formula & space group & case & method & remark & result \\
\hline
P21/c HfO$_2$ with 3.12% of the cations replaced by Sr, charge-balanced by O vacancies at 1.56% site concentration & - & coherent with the (111) plane of the polar phase at 0% biaxial strain, in its own most stable orientation, one SQS supercell (Hf$_{31}$SrO$_{63}$) & r²SCAN & not checked against measurements; the monoclinic phase is strongly distorted & ΔE vs. polar Pca21 film 30.4 meV per formula unit \\
the gas-phase reaction SiH3(NsBu2) + H2O → SiH2(NsBu2)(OH) + H2 & - & - & ωB97M(2)//PBE0-D3(BJ) & not checked against measurements; the barrier from the reactants' complex may be much higher & H$_{TS}$ − ΣH(separated reactants) at 298 K, one step 137.2 kJ/mol \\
P21/c HfO$_2$ with 18.8% of the cations replaced by Y, charge-balanced by O vacancies at 4.69% site concentration & - & fully relaxed Hf$_{26}$Y$_6$O$_{61}$ supercell, one special quasi-random structure & GGA-PBEsol & - & mean static relative permittivity at constant strain 17.5; lowest eigenvalue of the clamped static dielectric tensor 15.6; intermediate principal value of the clamped static dielectric tensor 18.0; maximum principal value of the clamped static dielectric tensor (constant strain) 19.0 \\
Hf(NEtMe)4 adsorbed on Si(111), with one CH3 on each top Si atom & - & non-dissociative adsorption, θ = 0.65 nm⁻² & HSE06-D3//r2SCAN+rVV10 & not checked against measurements & adsorption energy, negative when adsorption is favourable -0.70 eV \\
bare CoSi$_2$(111) slab whose topmost trilayer is Si–Co–Si & - & surface Co atom (bonded to 7 Si, and to In of the adsorbate; 0.6 Å below the adsorbate-free surface's top heavy atom) beside reacted InCl3 (split into Cl2In (on Co and Si) and Cl (on Co and Si)), surface coverage 0.91 nm⁻² & r2SCAN ΔSCF on r2SCAN+rVV10 geometries & its lab check passed, but had no case like this; its calibration, in a metal, may not carry over; other products may be lower & Co 2p3/2 core-level binding energy (CLBE, Fermi-level reference, aligned to one measured peak) 778.39 eV \\
amorphous Al2O3 with 7.2 OH per nm² & - & reaction C6H6N* + H* → aniline at a full inhibitor layer of aniline (bound by aniline + OH* → C6H6N* + H2O; 4.5 per nm²), 1.11 nm² cell & transition-state theory on r2SCAN+rVV10 & this method missed its lab check on layers' densities and losses; one patch of a glass that a learned potential made; the slab has a lower form & k$_B$ T² d ln k$_{fwd}$/dT at 250 °C 0.15 eV; log10 of the forward-reaction A-factor (in 1/s) at 250 °C 12.7; 250 °C rate constant in the forward direction, as log10(k/s⁻¹) 11.3; common logarithm of the rate coefficient for the reverse process (per second) at 250 °C 6.8; Arrhenius activation energy for desorption of the gaseous product at 250 °C 1.51 eV; log10 of the prefactor of desorption of the gaseous product in s⁻¹ at 250 °C 18.8 \\
Mn segregant at the coincidence interface between Cu(111) and β-Si$_3$N$_4$(0001) & - & one solute per 0.50 nm² of interface, lattice-matched at 9:1 surface cells with a 0° twist, mismatch strain of -0.3% and -0.3% taken up by Si$_3$N$_4$ & r²SCAN & not checked against measurements; an idealized interface, with no sites tried inside the Si3N4 & solute binding energy at the most stable site relative to a substitutional site in bulk Cu, negative if bound -0.42 eV \\
ZnGaInO$_4$ & #10 & point defect $\mathrm{N_{O}}$, Ga and Zn ordered in rows, charge +1, spin 1, on the O site with 2 Ga and 2 Zn at a mean 1.99 Å, about Cs symmetry, nucleus: O with 1 Zn at 1.97 Å and 3 In at 2.17 to 2.18 Å, 2.84 Å from the atom with the most spin, mean of 2 alike & HSE06 & this charge is never the stable one & p-orbital spin population in the atom's PAW sphere 0.070 electrons \\